{"formula": "ScGaF6", "sg": "R-3", "xc": "LDA", "energy of formation [eV/atom]": -3.49}
{"formula": "NbMoSe4", "sg": "P-6m2", "case": "W substituting for Mo, 1 in 4", "xc": "PBE+D3(BJ)", "substitution energy [eV]": 0.36}
{"formula": "LiGaSe₂", "sg": "I4̄2d", "xc": "PBEsol", "energy of formation [eV/atom]": -0.88}
{"formula": "RhAuPb4", "sg": "I422", "case": "(100) surface, 7.0 Å film", "xc": "PBEsol", "work function [eV]": 3.63}
{"formula": "epsilon-FeSi", "sg": "P213", "case": "neutral Si-on-Fe antisite, 32-atom cell, Si-rich", "xc": "PBEsol", "defect formation energy [eV]": 0.33}
{"formula": "TaZrCu", "sg": "I4mm", "case": "(100) surface, 4.3 Å film", "xc": "r2SCAN+SOC", "remark": "doubtful: it includes the strain energy of another functional's geometry", "surface energy [J/m2]": 2.24}
{"formula": "AgCrS₂ (112̄0) surface", "sg": "R3m", "case": "t_film = 3.5 Å", "xc": "PBE", "largest spin moment on one atom [μB]": 2.867}
{"formula": "Cu₂ZnSnSSe₃", "sg": "P1", "xc": "PBEsol", "energy of formation [eV/atom]": -0.40}